Calculated properties

Task: estimate the one-shot HSE06 on r²SCAN+rVV10 orbitals and geometries result for an unsupported 8-cation-layer (101) slab cleaved from ferroelectric o-ZrO₂ (Pca21) (P ∥ c, 4 H₂O(ads) per face and 1 H⁺ transferred (+ face → − face) per 37 Å² cell) (remark: this method missed its lab check; some molecules are loosely bound and turn easily; sensitive to the arrangement of H; the k-mesh can miss a band edge).
Answer: ionisation energy (from the bulk band edge, polarization's positive face) 7.15 eV and ionisation energy (from the bulk band edge, polarization's negative face) 5.85 eV

Q: What does HSE06 on r²SCAN+rVV10 geometries give for an unsupported 6-cation-layer (001) slab cleaved from ferroelectric o-HfO₂ (Pca21) (polar axis ∥ c, 2 (O → 2 F)/26 Å² on each face, +/− faces defined by as-cut P) (remark: not checked against measurements; the film left that phase as it relaxed, and what it became depends on the search; the k-mesh can miss a band edge)?
A: The ionisation energy (polarization's positive face) is 8.53 eV, the ionisation energy (polarization's negative face) is 8.54 eV, the electron affinity (polarization's positive face) is 2.72 eV, the electron affinity (polarization's negative face) is 2.72 eV and the computed band gap (counting any surface states) is 5.82 eV.

Q: What does r²SCAN+rVV10 give for a slab model of the antipolar orthorhombic Pbca Hf₀.₅Zr₀.₅O₂ (100) surface (free-standing, 12 cation layers) (hkl relative to a 10.0 Å × 5.2 Å × 5.1 Å cell, alternating Hf and Zr cation planes, unpassivated) (remark: not checked against measurements; the k-mesh can miss a band edge)?
A: The ionisation energy (mean of both faces) is 7.41 eV, the electron affinity (mean of both faces) is 3.29 eV and the computed band gap (counting any surface states) is 4.11 eV.